Computed values

* V3Ir2Ga3 in P-62m, No. 189: DFT-r2SCAN resistivity times mean free path along worst axis 56.8 ×10⁻¹⁶ Ω m²
* BaPd3In in Imma, No. 74: DFT-r2SCAN states at the Fermi level per eV per atom of its element (Ba 5d) 0.17, states at the Fermi level per eV per atom of its element (Pd 4d) 0.13, states at the Fermi level per eV per atom of its element (In 5s) 0.036, states at the Fermi level per eV per atom of its element (In 5p) 0.49
* BaSr2LaPt in P4/mmm: DFT-r2SCAN unscreened plasma energy of free electrons 2.29 eV, least unscreened plasma energy over polarisations 2.19 eV, lowest plasmon 8.14 eV, plasmonic quality −ε1/ε2 at 633 nm 0.25, sunlight absorbed by an opaque piece 46 %, daylight through a 10 nm film 41 %
* Sc6C2NS2 in C2/m: DFT-r2SCAN nearest neighbours (Sc–N) 2.28 Å, nearest neighbours (Sc–C) 2.29 Å, nearest neighbours (Sc–S) 2.59 Å